Relaxed structures from a DFT study of F on O's site next to interstitial H in HfO2 (Pca21); at a 3-fold site of O

They can include metastable forms, forms that only their symmetry keeps from distorting, and reference structures, such as a clean host or a free molecule. Many lattices were held, and may come from another functional. Learned potentials proposed many of the starting structures, and made any amorphous part.

A supercell with the defect (1 F, 1 H, 32 Hf and 63 O atoms, charge -2), relaxed in r2SCAN:
97
Lattice="10.4922 0 0 0 5.0301 10.1176 5.2461 -10.0602 0" pbc="T T T"
Hf 7.971 -6.177 0
Hf 13.295 -6.231 0.029
Hf 10.584 -3.893 0.016
Hf 5.233 -3.604 0.225
Hf 3.1 -1.327 0.297
H 3.136 -3.181 0.726
O 11.887 -5.217 1.226
O 1.404 -0.214 1.22
O 6.662 -0.172 1.243
O 6.655 -5.198 1.28
O 4.069 -4.964 1.333
O 9.269 -4.833 1.256
O 9.274 0.176 1.254
O 4.006 0.308 1.306
O 5.955 -7.912 1.803
O 11.21 -7.895 1.801
O 13.836 -7.235 1.83
O 11.204 -2.859 1.77
O 8.554 -2.165 1.823
O 8.547 -7.151 1.861
O 5.896 -2.972 2.118
Hf 10.341 -6.215 2.508
Hf 12.982 -3.816 2.528
O 3.112 -1.84 2.495
Hf 5.064 -1.165 2.546
Hf 10.346 -1.155 2.502
Hf 7.71 1.15 2.528
Hf 2.448 1.157 2.507
Hf 5.124 -6.232 2.555
Hf 7.714 -3.869 2.556
O 11.749 -5.208 3.744
O 6.499 -5.238 3.8
O 3.879 -4.801 3.815
O 9.137 -4.816 3.776
O 1.23 -0.184 3.775
O 6.535 -0.194 3.791
O 9.125 0.204 3.791
O 3.904 0.302 3.832
O 7.152 -7.887 4.313
O 12.432 -7.878 4.321
O 9.843 -7.15 4.333
O 9.83 -2.146 4.341
O 15.048 -7.186 4.381
O 7.255 -2.91 4.433
O 12.42 -2.934 4.462
O 4.662 -2.09 4.522
Hf 8.044 -6.196 4.999
Hf 2.846 -1.2 4.965
Hf 5.445 1.178 5.04
Hf 13.297 -6.185 5.052
Hf 10.666 -3.861 5.052
Hf 5.456 -3.849 5.08
Hf 8.064 -1.17 5.079
Hf 10.68 1.16 5.066
O 6.656 -5.24 6.301
O 11.891 -5.215 6.289
O 9.242 -4.816 6.317
O 14.528 -4.838 6.328
O 6.658 -0.173 6.311
O 11.943 -0.208 6.286
O 4.049 0.2 6.34
O 9.286 0.187 6.335
O 3.298 2.837 6.704
O 5.96 2.191 6.827
O 5.959 -2.868 6.916
O 11.149 -2.88 6.912
O 3.303 -2.162 6.878
O 8.56 -2.152 6.921
O 0.708 2.145 6.865
O 8.538 2.862 6.895
Hf 10.265 -6.199 7.527
Hf 2.526 1.144 7.506
Hf 15.563 -6.214 7.573
Hf 7.683 -3.894 7.63
Hf 12.935 -3.848 7.563
Hf 5.072 -1.174 7.62
Hf 10.315 -1.171 7.608
Hf 7.621 1.169 7.63
O 11.674 -5.251 8.824
O 6.348 -5.133 8.758
O 14.269 -4.853 8.848
O 6.462 -0.223 8.836
O 11.677 -0.076 8.829
O 9.103 -4.881 8.897
O 3.747 0.137 8.877
O 9.049 0.215 8.87
O 4.311 2.664 8.999
F 1.768 2.354 9.213
O 7.19 -2.881 9.444
O 12.39 -2.855 9.38
O 4.536 -2.201 9.4
O 9.796 -2.129 9.436
O 9.76 2.846 9.406
O 7.047 2.183 9.485
Hf 5.423 -3.897 10.096
Hf 10.651 -3.87 10.09
Hf 8.01 3.864 10.103

A supercell with the defect (1 F, 1 H, 32 Hf and 63 O atoms, charge -2), relaxed in HSE06:
97
Lattice="10.4922 0 0 0 5.0301 10.1176 5.2461 -10.0602 0" pbc="T T T"
Hf 7.968 -6.179 0.007
Hf 13.296 -6.236 0.038
Hf 10.579 -3.892 0.022
Hf 5.238 -3.589 0.237
Hf 3.112 -1.332 0.305
H 3.127 -3.196 0.719
O 11.896 -5.211 1.226
O 1.415 -0.203 1.223
O 6.674 -0.16 1.245
O 6.671 -5.187 1.287
O 4.082 -4.966 1.331
O 9.28 -4.842 1.262
O 9.286 0.167 1.258
O 4.015 0.301 1.315
O 5.966 -7.898 1.795
O 11.218 -7.885 1.79
O 8.557 -7.161 1.848
O 13.846 -7.242 1.82
O 11.209 -2.851 1.76
O 8.563 -2.175 1.81
O 5.913 -2.963 2.11
Hf 10.341 -6.221 2.516
Hf 12.977 -3.814 2.532
O 3.12 -1.849 2.483
Hf 5.063 -1.17 2.549
Hf 10.35 -1.158 2.508
Hf 2.451 1.159 2.512
Hf 7.711 1.155 2.537
Hf 5.126 -6.231 2.561
Hf 7.719 -3.866 2.567
O 11.738 -5.199 3.746
O 6.492 -5.23 3.806
O 3.868 -4.811 3.816
O 9.127 -4.828 3.784
O 1.224 -0.178 3.775
O 6.526 -0.183 3.793
O 9.117 0.195 3.793
O 3.897 0.292 3.839
O 7.146 -7.878 4.302
O 12.423 -7.868 4.311
O 9.834 -7.162 4.321
O 9.822 -2.157 4.328
O 15.041 -7.195 4.369
O 7.248 -2.899 4.426
O 12.41 -2.924 4.446
O 4.654 -2.103 4.51
Hf 8.043 -6.201 5.009
Hf 2.849 -1.206 4.971
Hf 5.442 1.179 5.045
Hf 13.298 -6.189 5.058
Hf 10.667 -3.859 5.058
Hf 5.458 -3.846 5.089
Hf 8.066 -1.172 5.085
Hf 10.683 1.164 5.071
O 6.67 -5.229 6.304
O 11.904 -5.203 6.291
O 9.255 -4.829 6.325
O 14.539 -4.849 6.33
O 6.673 -0.159 6.312
O 11.959 -0.194 6.284
O 4.062 0.192 6.347
O 9.303 0.173 6.336
O 3.308 2.825 6.697
O 5.966 2.201 6.821
O 5.966 -2.857 6.905
O 11.157 -2.868 6.9
O 3.31 -2.175 6.864
O 8.566 -2.161 6.91
O 0.715 2.157 6.852
O 8.545 2.851 6.882
Hf 10.265 -6.204 7.539
Hf 2.526 1.141 7.508
Hf 15.559 -6.218 7.578
Hf 7.68 -3.891 7.638
Hf 12.934 -3.844 7.57
Hf 5.07 -1.177 7.631
Hf 10.311 -1.176 7.615
Hf 7.617 1.174 7.638
O 11.661 -5.238 8.828
O 6.326 -5.112 8.752
O 6.453 -0.215 8.838
O 11.656 -0.062 8.826
O 9.092 -4.892 8.905
O 14.253 -4.863 8.851
O 3.728 0.115 8.869
O 9.034 0.206 8.875
O 4.307 2.654 8.999
F 1.766 2.363 9.209
O 7.18 -2.87 9.433
O 12.38 -2.842 9.37
O 4.528 -2.212 9.391
O 9.786 -2.141 9.423
O 9.751 2.836 9.394
O 7.04 2.197 9.474
Hf 5.424 -3.892 10.105
Hf 10.649 -3.867 10.098
Hf 8.01 3.864 10.111

A supercell with the defect (1 F, 1 H, 32 Hf and 63 O atoms, charge -2), relaxed in PBEsol:
97
Lattice="10.4922 0 0 0 5.0301 10.1176 5.2461 -10.0602 0" pbc="T T T"
Hf 13.294 -6.228 0.024
Hf 10.584 -3.895 0.016
Hf 5.232 -3.609 0.223
Hf 3.1 -1.319 0.295
H 3.158 -3.186 0.717
O 11.885 -5.218 1.232
O 1.401 -0.216 1.222
O 6.662 -0.172 1.249
O 6.649 -5.201 1.284
O 4.062 -4.962 1.341
O 9.266 -4.833 1.26
O 9.272 0.177 1.259
O 4.005 0.31 1.311
O 5.953 -7.914 1.8
O 11.209 -7.897 1.799
O 13.837 -7.233 1.824
O 11.205 -2.86 1.766
O 8.554 -2.164 1.821
O 8.545 -7.15 1.86
O 5.891 -2.971 2.115
Hf 10.339 -6.216 2.505
Hf 12.983 -3.817 2.526
O 3.112 -1.838 2.48
Hf 5.065 -1.159 2.548
Hf 10.344 -1.155 2.501
Hf 2.444 1.155 2.506
Hf 7.71 1.151 2.527
Hf 5.123 -6.234 2.555
Hf 7.71 -3.87 2.554
O 11.75 -5.208 3.748
O 6.498 -5.239 3.805
O 3.879 -4.801 3.821
O 9.137 -4.815 3.779
O 1.231 -0.187 3.779
O 6.536 -0.195 3.798
O 9.126 0.205 3.796
O 3.906 0.303 3.834
O 7.151 -7.889 4.312
O 12.431 -7.877 4.319
O 9.842 -7.148 4.332
O 9.829 -2.145 4.339
O 15.047 -7.186 4.379
O 7.253 -2.911 4.429
O 12.422 -2.933 4.454
O 4.66 -2.09 4.513
Hf 8.046 -6.194 4.997
Hf 10.668 -3.863 5.049
Hf 2.847 -1.197 4.965
Hf 5.447 1.179 5.039
Hf 13.297 -6.184 5.051
Hf 5.456 -3.849 5.077
Hf 8.065 -1.17 5.078
Hf 10.68 1.159 5.066
O 6.654 -5.242 6.305
O 11.891 -5.215 6.293
O 9.238 -4.812 6.32
O 14.527 -4.835 6.333
O 6.655 -0.175 6.317
O 11.94 -0.211 6.291
O 4.047 0.201 6.342
O 9.283 0.189 6.342
O 3.298 2.839 6.705
O 5.96 2.189 6.827
O 5.959 -2.868 6.912
O 11.151 -2.881 6.907
O 3.304 -2.16 6.874
O 8.56 -2.151 6.919
O 0.708 2.142 6.866
O 8.538 2.864 6.893
Hf 10.263 -6.197 7.525
Hf 2.524 1.143 7.503
Hf 15.561 -6.213 7.571
Hf 7.68 -3.895 7.628
Hf 12.936 -3.848 7.561
Hf 5.072 -1.171 7.618
Hf 10.314 -1.172 7.608
Hf 7.621 1.168 7.629
O 11.678 -5.253 8.827
O 6.35 -5.135 8.763
O 6.465 -0.225 8.842
O 11.684 -0.081 8.836
O 9.104 -4.881 8.903
O 14.271 -4.851 8.854
O 3.755 0.148 8.883
O 9.053 0.214 8.874
O 4.316 2.674 9.003
F 1.773 2.353 9.216
O 7.187 -2.883 9.441
O 12.389 -2.855 9.377
O 4.533 -2.198 9.394
O 9.795 -2.131 9.434
O 9.76 2.847 9.404
O 7.049 2.177 9.481
Hf 5.419 -3.897 10.093
Hf 10.654 -3.875 10.088
Hf 7.972 -1.148 10.116
Hf 8.008 3.861 10.101

A supercell with the defect (1 F, 1 H, 32 Hf and 63 O atoms, charge -2), relaxed in RPBE:
97
Lattice="10.4922 0 0 0 5.0301 10.1176 5.2461 -10.0602 0" pbc="T T T"
Hf 13.296 -6.224 0.011
Hf 10.589 -3.897 0.01
Hf 5.223 -3.592 0.225
Hf 3.091 -1.315 0.286
H 3.122 -3.174 0.72
O 11.875 -5.23 1.223
O 9.251 -4.82 1.249
O 1.387 -0.234 1.215
O 6.645 -0.188 1.238
O 9.259 0.19 1.247
O 6.632 -5.207 1.268
O 4.047 -4.951 1.331
O 3.993 0.32 1.293
O 5.935 -7.933 1.816
O 11.194 -7.915 1.818
O 13.819 -7.215 1.843
O 11.186 -2.879 1.794
O 8.534 -2.146 1.846
O 8.528 -7.133 1.885
O 5.869 -2.988 2.149
Hf 5.121 -6.232 2.544
Hf 10.342 -6.213 2.497
Hf 7.71 -3.874 2.545
Hf 12.988 -3.816 2.519
O 3.097 -1.827 2.503
Hf 5.063 -1.159 2.538
Hf 10.341 -1.153 2.496
Hf 7.71 1.147 2.515
Hf 2.441 1.156 2.502
O 11.766 -5.221 3.737
O 6.51 -5.253 3.792
O 3.894 -4.788 3.811
O 9.152 -4.799 3.764
O 1.237 -0.195 3.775
O 6.55 -0.212 3.785
O 9.136 0.217 3.786
O 3.916 0.318 3.818
O 7.165 -7.906 4.331
O 12.45 -7.896 4.336
O 15.062 -7.169 4.396
O 9.861 -7.13 4.351
O 9.847 -2.126 4.364
O 12.444 -2.953 4.488
O 7.272 -2.931 4.453
O 4.678 -2.067 4.543
Hf 8.048 -6.194 4.985
Hf 13.297 -6.182 5.044
Hf 10.668 -3.863 5.043
Hf 2.844 -1.194 4.96
Hf 5.451 1.177 5.03
Hf 5.455 -3.85 5.067
Hf 8.063 -1.17 5.071
Hf 10.675 1.159 5.06
O 6.639 -5.257 6.296
O 11.876 -5.231 6.284
O 9.225 -4.798 6.305
O 14.516 -4.822 6.322
O 6.639 -0.191 6.306
O 11.92 -0.23 6.287
O 4.033 0.211 6.326
O 9.262 0.206 6.334
O 3.283 2.852 6.712
O 5.951 2.175 6.837
O 5.943 -2.888 6.936
O 11.133 -2.901 6.934
O 3.288 -2.14 6.902
O 8.547 -2.134 6.943
O 0.692 2.124 6.882
O 8.527 2.88 6.915
Hf 10.264 -6.193 7.51
Hf 2.524 1.141 7.495
Hf 15.568 -6.211 7.566
Hf 7.683 -3.897 7.62
Hf 12.938 -3.852 7.552
Hf 5.074 -1.169 7.61
Hf 10.316 -1.167 7.601
Hf 7.624 1.164 7.62
O 11.692 -5.272 8.817
O 6.385 -5.167 8.771
O 14.292 -4.839 8.841
O 6.484 -0.243 8.829
O 11.707 -0.098 8.833
O 9.12 -4.867 8.886
O 3.775 0.165 8.878
O 9.071 0.23 8.863
O 4.311 2.68 8.998
F 1.764 2.354 9.214
O 12.409 -2.876 9.397
O 4.553 -2.182 9.416
O 9.768 2.86 9.427
O 7.208 -2.903 9.464
O 9.815 -2.109 9.459
O 7.055 2.16 9.505
Hf 5.424 -3.904 10.082
Hf 10.656 -3.874 10.077
Hf 7.972 -1.145 10.107
Hf 8.008 3.862 10.091
